Compound  System  Functional  Remark  Nb character of the CBM [%]  CB edge exchange splitting (minority spin minus majority spin) [eV]
MgZnO₂ in space group Pmc2₁ doped to 2.6×10²¹ cm⁻³ with Nb on the Mg sublattice (12.5% of sites)  ordered alloy, periodic array of neutral dopants, at the undoped r2SCAN lattice, no spin-orbit coupling  LAK on r2SCAN geometries  not checked against measurements  3.3  0.096